CoNi2Si6 (P-3m1, trigonal), In at the Si position (In_Si) (next to 4 Ni), dopant: In, 16.7%; GGA-PBE; electronic density of states near the Fermi level (within about 0.4 eV): 0.288 states/eV per atom